Simulation summary

Task: estimate the r2SCAN meta-GGA result for CaCu2Si2 (P4/nmm).
Answer: Im ε_inter at ħω = 0.5 eV 50, Im ε_inter at ħω = 0.75 eV 26, Im ε_inter at ħω = 1 eV 19, Im ε_inter at ħω = 1.25 eV 15, Im ε_inter at ħω = 1.5 eV 13 and Im ε_inter at ħω = 2 eV 12

Q: What does r2SCAN meta-GGA give for Ga4PdRh5 (P4/mmm, no. 123)?
A: The Im ε_inter at ħω = 0.5 eV is 66, the Im ε_inter at ħω = 0.75 eV is 42, the Im ε_inter at ħω = 1 eV is 35, the Im ε_inter at ħω = 1.25 eV is 32, the Im ε_inter at ħω = 1.5 eV is 24 and the Im ε_inter at ħω = 2 eV is 18.

Task: estimate the r2SCAN meta-GGA result for La2Li2Si3 (Cmcm, no. 63).
Answer: Im ε_inter at ħω = 0.5 eV 35, Im ε_inter at ħω = 0.75 eV 22, Im ε_inter at ħω = 1 eV 14, Im ε_inter at ħω = 1.25 eV 13, Im ε_inter at ħω = 1.5 eV 16 and Im ε_inter at ħω = 2 eV 18

Task: estimate the r2SCAN meta-GGA result for Pd3NiLa4 (Pmm2, no. 25).
Answer: Im ε_inter at ħω = 3 eV 12 and Im ε_inter at ħω = 5 eV 7.3

Q: What does r2SCAN meta-GGA give for CaSc3Pt4 (P4/mmm)?
A: The Im ε_inter at ħω = 0.5 eV is 38, the Im ε_inter at ħω = 0.75 eV is 31, the Im ε_inter at ħω = 1 eV is 27, the Im ε_inter at ħω = 1.25 eV is 20, the Im ε_inter at ħω = 1.5 eV is 12 and the Im ε_inter at ħω = 2 eV is 8.7.

Q: What does r2SCAN meta-GGA give for Ba2Cu6GaSi (R-3m)?
A: The Im ε_inter at ħω = 0.5 eV is 70, the Im ε_inter at ħω = 0.75 eV is 54, the Im ε_inter at ħω = 1 eV is 31, the Im ε_inter at ħω = 1.25 eV is 23, the Im ε_inter at ħω = 1.5 eV is 22 and the Im ε_inter at ħω = 2 eV is 12.

Q: What does r2SCAN meta-GGA give for Nb3La2Si4 (P2_1/c, no. 14)?
A: The Im ε_inter at ħω = 3 eV is 15 and the Im ε_inter at ħω = 5 eV is 10.

Task: estimate the r2SCAN meta-GGA result for Bi4Pd15Zr (P4/mmm, no. 123).
Answer: Im ε_inter at ħω = 0.5 eV 46, Im ε_inter at ħω = 0.75 eV 40, Im ε_inter at ħω = 1 eV 33, Im ε_inter at ħω = 1.25 eV 27, Im ε_inter at ħω = 1.5 eV 27 and Im ε_inter at ħω = 2 eV 33

Q: What does r2SCAN meta-GGA give for Ir2ScSi (Cmcm, no. 63)?
A: The Im ε_inter at ħω = 3 eV is 14 and the Im ε_inter at ħω = 5 eV is 7.7.

Task: estimate the r2SCAN meta-GGA result for LaPd2In (Pmma).
Answer: Im ε_inter at ħω = 0.5 eV 48, Im ε_inter at ħω = 0.75 eV 44, Im ε_inter at ħω = 1 eV 29, Im ε_inter at ħω = 1.25 eV 23, Im ε_inter at ħω = 1.5 eV 22 and Im ε_inter at ħω = 2 eV 17

Task: estimate the r2SCAN meta-GGA result for CuRh2Fe (Fm-3m, no. 225).
Answer: Im ε_inter at ħω = 0.5 eV 116, Im ε_inter at ħω = 0.75 eV 78, Im ε_inter at ħω = 1 eV 52, Im ε_inter at ħω = 1.25 eV 47, Im ε_inter at ħω = 1.5 eV 39 and Im ε_inter at ħω = 2 eV 33

Task: estimate the r2SCAN meta-GGA result for CrB4 (Immm).
Answer: Im ε_inter at ħω = 3 eV 23 and Im ε_inter at ħω = 5 eV 10